First-principles data

Calculations on a chlorine-for-nitrogen substitution in alpha-GaN (in its lowest form at each charge) with DD-r2SCAN (remark: not checked against measurements) yield a lowest principal value of the force dipole tensor at defect charge q = +2, Fermi level at the top of the valence band (positive when it dilates the crystal) of 14.5 eV, a middle eigenvalue of the elastic dipole tensor, charge state +2, EF at the valence band maximum (positive for lattice expansion) of 20.7 eV and a maximum principal elastic dipole, charge +2, EF − E_VBM = 0 (positive for expansion) of 20.7 eV. Calculations on Al on Hf's site next to interstitial H in HfO2 in Pca21 (in its lowest form at each charge) with HSE06 (remark: not checked against measurements) yield a lowest principal value of the force dipole tensor at defect charge q = -2, Fermi level at the top of the valence band (positive when it dilates the crystal) of -4.1 eV, a middle eigenvalue of the elastic dipole tensor, charge state -2, EF at the valence band maximum (positive for lattice expansion) of -0.5 eV and a maximum principal elastic dipole, charge -2, EF − E_VBM = 0 (positive for expansion) of 11.8 eV. Calculations on an oxygen interstitial in m-ZrO2 (in its lowest form at each charge) with HSE06 (remark: not checked against measurements) yield a minimum principal component of the elastic dipole tensor for q = 0 (positive = expansive) of 2.5 eV, a middle principal value of the elastic dipole tensor Pij at q = 0 (positive = expands the crystal) of 4.3 eV and a maximum eigenvalue of the elastic dipole tensor Pij for q = 0 (positive = expansive) of 5.8 eV. With DD-r2SCAN, we obtain for a silicon-site vacancy in zircon (ZrSiO4) (in its lowest form at each charge) (remark: not checked against measurements) a lowest principal value of the force dipole tensor at defect charge q = -4, Fermi level at the top of the valence band (positive when it dilates the crystal) of 18.4 eV, a middle eigenvalue of the elastic dipole tensor, charge state -4, EF at the valence band maximum (positive for lattice expansion) of 18.4 eV and a maximum principal elastic dipole, charge -4, EF − E_VBM = 0 (positive for expansion) of 31.5 eV. Calculations on Mn on Nb's site next to a vacancy of Nb in Nb in Im-3m (in the lowest form on its migration path) with RPBE (remark: the same calculation in PBEsol missed its lab check) yield a minimum principal component of the elastic dipole tensor (positive = expansive) of -16.3 eV, an intermediate principal elastic dipole component (sign convention: positive = expansive) of -16.3 eV and an elastic dipole tensor, max. principal value (> 0 for expansion) of -15.4 eV. With HSE06, we obtain for a mercury-for-silicon substitution in zinc blende Si0.5Ge0.5 (an ordered alloy, in its lowest form at each charge) (remark: the spin is unsure; not checked against measurements) a minimum principal component of the elastic dipole tensor for q = 0 (positive = expansive) of 3.3 eV, a middle principal value of the elastic dipole tensor Pij at q = 0 (positive = expands the crystal) of 3.3 eV and a maximum eigenvalue of the elastic dipole tensor Pij for q = 0 (positive = expansive) of 11.4 eV. Calculations on Al on Si's site next to Sn on Si's site in diamond cubic Si in Fd-3m (in its lowest form at each charge) with HSE06 yield a minimum principal component of the elastic dipole tensor for q = 0 (positive = expansive) of 4.8 eV, a middle principal value of the elastic dipole tensor Pij at q = 0 (positive = expands the crystal) of 12.9 eV and a maximum eigenvalue of the elastic dipole tensor Pij for q = 0 (positive = expansive) of 12.9 eV. Calculations on a molybdenum-for-silicon substitution in 3C-SiC in F-43m, cubic (in its lowest form at each charge) with DD-r2SCAN (remark: not checked against measurements) yield a lowest principal value of the force dipole tensor at defect charge q = +1, Fermi level at the top of the valence band (positive when it dilates the crystal) of 7.8 eV, a middle eigenvalue of the elastic dipole tensor, charge state +1, EF at the valence band maximum (positive for lattice expansion) of 7.8 eV and a maximum principal elastic dipole, charge +1, EF − E_VBM = 0 (positive for expansion) of 10.9 eV. Calculations on oxygen at an interstitial site in CaF2-type CoSi2 (in the lowest form on its migration path) with r2SCAN (remark: not checked against measurements) yield a minimum principal component of the elastic dipole tensor (positive = expansive) of 8.0 eV, an intermediate principal elastic dipole component (sign convention: positive = expansive) of 12.6 eV and an elastic dipole tensor, max. principal value (> 0 for expansion) of 17.0 eV. Calculations on C on Si's site next to P on Si's site in alpha-quartz SiO2 in P3221 (in its lowest form at each charge) with DD-r2SCAN (remark: not checked against measurements) yield a lowest principal value of the force dipole tensor at defect charge q = +1, Fermi level at the top of the valence band (positive when it dilates the crystal) of -10.3 eV, a middle eigenvalue of the elastic dipole tensor, charge state +1, EF at the valence band maximum (positive for lattice expansion) of -8.0 eV and a maximum principal elastic dipole, charge +1, EF − E_VBM = 0 (positive for expansion) of 0.2 eV. With r2SCAN, we obtain for interstitial H next to interstitial O in InGaZnO4 in P2/m (with its cations ordered, in its lowest form at each charge) (remark: not checked against measurements) a lowest principal value of the force dipole tensor at defect charge q = +1, Fermi level at the top of the valence band (positive when it dilates the crystal) of 9.7 eV, a middle eigenvalue of the elastic dipole tensor, charge state +1, EF at the valence band maximum (positive for lattice expansion) of 15.1 eV and a maximum principal elastic dipole, charge +1, EF − E_VBM = 0 (positive for expansion) of 23.2 eV. Calculations on interstitial K in bixbyite In2O3 in Ia-3 (in the lowest form on its migration path) with r2SCAN (remark: a rival form or path lies close; not checked against measurements) yield a lowest principal value of the force dipole tensor at defect charge q = +1, Fermi level at the top of the valence band (positive when it dilates the crystal) of 11.6 eV, a middle eigenvalue of the elastic dipole tensor, charge state +1, EF at the valence band maximum (positive for lattice expansion) of 26.0 eV and a maximum principal elastic dipole, charge +1, EF − E_VBM = 0 (positive for expansion) of 26.0 eV. With DD-r2SCAN, we obtain for platinum at an interstitial site in β-Si3N4 (in its lowest form at each charge) (remark: the supercell may bias an open shell's anisotropy; not checked against measurements) a lowest principal value of the force dipole tensor at defect charge q = +1, Fermi level at the top of the valence band (positive when it dilates the crystal) of 0.6 eV, a middle eigenvalue of the elastic dipole tensor, charge state +1, EF at the valence band maximum (positive for lattice expansion) of 3.6 eV and a maximum principal elastic dipole, charge +1, EF − E_VBM = 0 (positive for expansion) of 14.1 eV. With RPBE, we obtain for Cl on N's site in θ-TaN in P-6m2 (remark: not checked against measurements) a minimum principal component of the elastic dipole tensor (positive = expansive) of 17.4 eV, an intermediate principal elastic dipole component (sign convention: positive = expansive) of 17.4 eV and an elastic dipole tensor, max. principal value (> 0 for expansion) of 19.9 eV. With HSE06, we obtain for a vacancy–silicon defect pair (V_{Al}–Si_{Al}) in α-Al2O3 in R-3c, rhombohedral (in the lowest form on its migration path) (remark: not checked against measurements) a lowest principal value of the force dipole tensor at defect charge q = -2, Fermi level at the top of the valence band (positive when it dilates the crystal) of -0.9 eV, a middle eigenvalue of the elastic dipole tensor, charge state -2, EF at the valence band maximum (positive for lattice expansion) of 6.0 eV and a maximum principal elastic dipole, charge -2, EF − E_VBM = 0 (positive for expansion) of 7.4 eV. With r2SCAN, we obtain for a vacancy–magnesium defect pair (V_{Rh}–Mg_{Rh}) in face-centered cubic Rh (in the lowest form on its migration path) (remark: the same calculation in PBEsol missed its lab check) a minimum principal component of the elastic dipole tensor (positive = expansive) of -6.4 eV, an intermediate principal elastic dipole component (sign convention: positive = expansive) of -5.0 eV and an elastic dipole tensor, max. principal value (> 0 for expansion) of -3.1 eV. With DD-r2SCAN, we obtain for Al on Zr's site next to interstitial H in HfZrO4 in Pc (an ordered alloy, in its lowest form at each charge) (remark: not checked against measurements) a minimum principal component of the elastic dipole tensor for q = 0 (positive = expansive) of -10.6 eV, a middle principal value of the elastic dipole tensor Pij at q = 0 (positive = expands the crystal) of -3.8 eV and a maximum eigenvalue of the elastic dipole tensor Pij for q = 0 (positive = expansive) of 7.2 eV. Calculations on B on Al's site next to interstitial H in wurtzite AlN in P63mc (in its lowest form at each charge) with HSE06 (remark: not checked against measurements) yield a lowest principal value of the force dipole tensor at defect charge q = +1, Fermi level at the top of the valence band (positive when it dilates the crystal) of -12.7 eV, a middle eigenvalue of the elastic dipole tensor, charge state +1, EF at the valence band maximum (positive for lattice expansion) of -6.3 eV and a maximum principal elastic dipole, charge +1, EF − E_VBM = 0 (positive for expansion) of 5.7 eV. With HSE06, we obtain for a germanium-site vacancy in argutite (GeO2) (in its lowest form at each charge) (remark: the same atoms are lower as another defect; a doubtful state; the supercell may bias an open shell's anisotropy; not checked against measurements) a minimum principal component of the elastic dipole tensor for q = 0 (positive = expansive) of 6.9 eV, a middle principal value of the elastic dipole tensor Pij at q = 0 (positive = expands the crystal) of 7.5 eV and a maximum eigenvalue of the elastic dipole tensor Pij for q = 0 (positive = expansive) of 27.9 eV. Calculations on a vacancy–magnesium defect pair (V_{La}–Mg_{La}) in hexagonal La2O3 (in the lowest form on its migration path) with PBEsol (remark: the pair may not be bound; a rival form or path lies close; not checked against measurements) yield a lowest principal value of the force dipole tensor at defect charge q = -4, Fermi level at the top of the valence band (positive when it dilates the crystal) of -0.8 eV, a middle eigenvalue of the elastic dipole tensor, charge state -4, EF at the valence band maximum (positive for lattice expansion) of 2.4 eV and a maximum principal elastic dipole, charge -4, EF − E_VBM = 0 (positive for expansion) of 4.9 eV. Calculations on a nitrogen–aluminum defect pair (N_{O}–Al_{Ti}) in anatase TiO2 in I4_1/amd, tetragonal (in its lowest form at each charge) with DD-r2SCAN (remark: the pair may not be bound; not checked against measurements) yield a lowest principal value of the force dipole tensor at defect charge q = -2, Fermi level at the top of the valence band (positive when it dilates the crystal) of -4.0 eV, a middle eigenvalue of the elastic dipole tensor, charge state -2, EF at the valence band maximum (positive for lattice expansion) of 1.4 eV and a maximum principal elastic dipole, charge -2, EF − E_VBM = 0 (positive for expansion) of 5.0 eV. Calculations on a mercury-for-magnesium substitution in rock salt MgO (in its lowest form at each charge) with DD-r2SCAN (remark: the supercell may bias an open shell's anisotropy; not checked against measurements) yield a lowest principal value of the force dipole tensor at defect charge q = +1, Fermi level at the top of the valence band (positive when it dilates the crystal) of 9.1 eV, a middle eigenvalue of the elastic dipole tensor, charge state +1, EF at the valence band maximum (positive for lattice expansion) of 9.1 eV and a maximum principal elastic dipole, charge +1, EF − E_VBM = 0 (positive for expansion) of 16.9 eV. Calculations on an antimony-for-silicon substitution in sinoite (Si2N2O) (in its lowest form at each charge) with DD-r2SCAN (remark: not checked against measurements) yield a lowest principal value of the force dipole tensor at defect charge q = -1, Fermi level at the top of the valence band (positive when it dilates the crystal) of 2.2 eV, a middle eigenvalue of the elastic dipole tensor, charge state -1, EF at the valence band maximum (positive for lattice expansion) of 14.5 eV and a maximum principal elastic dipole, charge -1, EF − E_VBM = 0 (positive for expansion) of 28.1 eV. With RPBE, we obtain for a vacancy–gold defect pair (V_{Ta}–Au_{Ta}) in bcc Ta (in the lowest form on its migration path) (remark: the same calculation in PBEsol missed its lab check) a minimum principal component of the elastic dipole tensor (positive = expansive) of -11.5 eV, an intermediate principal elastic dipole component (sign convention: positive = expansive) of -11.5 eV and an elastic dipole tensor, max. principal value (> 0 for expansion) of -10.6 eV.